DFT results

ZrCoSn (space group P-62m), no spin by r2SCAN → calculated energy band gap 0.00 eV